formula, case, method, remark, E(triplet) − E(singlet) [eV]
free-standing (011) slab of monoclinic (P21/c) Hf₀.₅Zr₀.₅O₂ with 8 cation layers, "Hf planes alternating with Zr planes, each surface with 3 excess O bound as peroxo species per 38 Å² cell", r2SCAN+rVV10, not checked against measurements; rough, 3.2